CaNi4Al8 (C2/m), neutral Al vacancy (10-fold site), 26-atom cell, from the pure elements by r2SCAN+rVV10 -> E_f 2.33 eV
Hf3Nb4C2N5 (Cm), neutral Hf vacancy (site 2 of 3), 42-atom cell, from the pure elements by rev-vdW-DF2 (remark: doubtful: it includes the strain energy of another functional's geometry) -> E_f 3.73 eV
Hf2Sn2S7Se (Pm), neutral S-site vacancy (V(S)) (site 6 of 7), 24 atoms per supercell, pure elements as reference by BEEF-vdW (remark: doubtful: it includes the strain energy of another functional's geometry) -> E_f 1.62 eV
CdZn2S2Te (P3m1), neutral S-site vacancy (V(S)) (next to 1 Cd and 3 Zn), 24 atoms per supercell, pure elements as reference by PET-OMAD-S+D3(BJ) (machine-learned potential) -> E_f 3.41 eV
MgCuSb (Cmc2_1), neutral Mg antisite on the Cu site (Mg(Cu)), 24 atoms per supercell, pure elements as reference by HSE06 (remark: doubtful: it includes the strain energy of another functional's geometry) -> E_f 0.79 eV
MgZnBi, neutral Mg antisite on the Bi site (Mg(Bi)) in a sheet, 24 atoms per supercell, pure elements as reference by PBEsol -> E_f 0.93 eV
Ti2MoAlC2 (P6_3mc), neutral Al antisite on the Ti site (Al(Ti)) (3-fold site), 48 atoms per supercell, pure elements as reference by r2SCAN+SOC (remark: doubtful: it includes the strain energy of another functional's geometry) -> E_f 1.91 eV
Mg3Pd2Ag3 (P-62m), neutral Ag vacancy, 24-atom cell, from the pure elements by HSE06 (remark: doubtful: it includes the strain energy of another functional's geometry) -> E_f 0.91 eV
La2Pt3Al4Sn (P-4m2), neutral Al-site vacancy (V(Al)) (site 3 of 3), 30 atoms per supercell, pure elements as reference by r2SCAN+SOC (remark: doubtful: it includes the strain energy of another functional's geometry) -> E_f 1.09 eV
Zr4C2NO (R-3m), neutral O-site vacancy (V(O)), 32 atoms per supercell, pure elements as reference by OFR2 (remark: doubtful: it includes the strain energy of another functional's geometry) -> E_f 4.83 eV
BaLaTi2O5 (P4/mmm), neutral Ti antisite on the La site (Ti(La)), 36 atoms per supercell, pure elements as reference by PBEsol -> E_f 3.33 eV
RuCuCo2Al4 (I4/mmm), neutral Ru vacancy, 32-atom cell, from the pure elements by r2SCAN+SOC -> E_f 1.55 eV
La3Ag5Zn6 (C2/m), neutral Zn vacancy (8-fold site), 28-atom cell, from the pure elements by SevenNet-0 (machine-learned potential) -> E_f 0.81 eV
PtAu4Ag (Cmc21), neutral Ag-on-Au antisite (next to 3 Ag, 7 Au and 2 Pt), 36-atom cell, from the pure elements by LDA (remark: doubtful: it includes the strain energy of another functional's geometry) -> E_f -0.03 eV
MgTiPtPd (F-43m), neutral Pt-site vacancy (V(Pt)), 32 atoms per supercell, pure elements as reference by r2SCAN -> E_f 2.62 eV
Sc3PtC (Imma), neutral Sc-site vacancy (V(Sc)) (13-fold site), 30 atoms per supercell, pure elements as reference by PBEsol (remark: doubtful: a label or description may not fit the structure that was computed) -> E_f 3.56 eV